[DFT-HSE06] V_N in a stack of (010) m-HfO2 between (001) TiN electrodes, electrode side of interface 1, 4.2 Å from the interface, 6 Ti neighbours, 9.4×10¹³ /cm² (remark: one site in one model; only its sign was checked against measurements): shift of the metal/oxide barrier for electrons (positive toward higher effective work function) = 0.01 eV